First-principles data

We ran GGA-PBEsol on Ca5Mg (space group P-6m2) and found that its resistivity times mean free path, ρλ (along c) is 15.07 10⁻¹⁶ Ω m².

We ran GGA-PBEsol on MgCd3S3Se (space group No. 156) (at 2 GPa) and found that its lowest optical phonon at the zone centre (negative if imaginary) is 29.73 cm⁻¹.

When Al5P2As2Sb (space group No. 119) is calculated with GGA-PBEsol (remark: doubtful), the static dielectric constant is 11.7.

When Na2SnGeBr6 (space group No. 146) is calculated with MACE-MPA-0+D3(BJ) (machine-learned potential), the shear modulus (Hill average) is 7.27 GPa, the Young's modulus (Hill average) is 19.81 GPa, the elastic constant C11 is 30.71 GPa, the elastic constant C12 is 17.10 GPa, the elastic constant C13 is 22.19 GPa and the elastic constant C33 is 36.35 GPa.

When CsCuClI (space group No. 63) is calculated with HSE, the calculated band gap is 3.44 eV.

When Sc2NiZn (space group Fm-3m) is calculated with PET-OMat-S (machine-learned potential), the formation energy is -0.41 eV per atom.

We ran AFQMC on ZnHOF (space group No. 8) and found that its cohesive energy is 3.687 eV/atom.

We ran DFT-LDA on SnSiP2 (space group I-42d) (on the lattice of ZnSiP2) and found that its density of states within about 0.2 eV of the Fermi level is 0.566 states/eV per atom.